DFT results

TASK predicts that a Si dangling bond (backed by two O and one Si) with P in place of the Si near the interface of SiO2 on Si(110) (1.4 Å into the amorphous SiO2 from interface 1) (remark: one site in one model; shallow levels aren't counted) has a stable charge q for EV ≤ EF ≤ EC of Si of 0.00 e.

r2SCAN gives an O vacancy near the interface of Si4O5N2 on Si(001) (2.8 Å into the amorphous Si4O5N2 from interface 1, at a site bonded to 2 Si) (remark: one site in one model; shallow levels aren't counted; includes a wider rearrangement of the stack) a stable charge q for EV ≤ EF ≤ EC of Si of 0.00 e.

TASK predicts that an O vacancy near the interface of HfO2/SiO2 on Si(110) (4.8 Å into the amorphous HfO2 from interface 2, the first interface of SiO2 with HfO2, at a site bonded to 3 Hf) (remark: one site in one model; shallow levels aren't counted; a lower structure may be missing) has a stable charge q for EV ≤ EF ≤ EC of Si of 2 e.

HSE06 gives a threefold-coordinated Si defect (bonded to three Si) to which Cl is added, near the interface of Al2O3 on (001)-oriented Si (0.9 Å into the Si from interface 1, the upper (001) face of Si against Al2O3) (remark: one site in one model; shallow levels aren't counted; a lower structure may be missing; the passivant also bonds to other atoms) a stable charge q for EV ≤ EF ≤ EC of Si of 0.00 e.